DFT results

[SCAN] ZrTi3S8 [R-3m] (remark: doubtful: it includes the strain energy of another functional's geometry): energy of mixing ΔE_mix (reference states: TiS₂ and ZrS₂, both in space group Fd3̄m) = 10.02 meV per atom
[hybrid DFT (HSE06)] ZrTiS4 [Imma] (remark: doubtful: it includes the strain energy of another functional's geometry): energy of mixing ΔE_mix (reference states: TiS₂ and ZrS₂, both in space group Fd3̄m) = 13.30 meV per atom